DFT results

When ZrFeH3 (Cmcm) is calculated with DFT (PBEsol), the average volume per atom is 7.7 Å³/atom.

We ran HSE06 hybrid DFT on calcium lead fluoride (CaPb2F6) (P-3m1) and found that its average volume per atom is 16.3 Å³/atom.

When sodium technetium iodide (Na2TcI6) (R-3) is calculated with r²SCAN+rVV10, the average volume per atom is 35.6 Å³/atom.

We ran r2SCAN meta-GGA on rhenium boride (ReB) (P-6m2) and found that its average volume per atom is 10.6 Å³/atom.